We ran r2SCAN+SOC on C10H12BrNO2 (P2_1) and found that its valence spin splitting is 0.00 meV and its conduction spin splitting is 0.00 meV.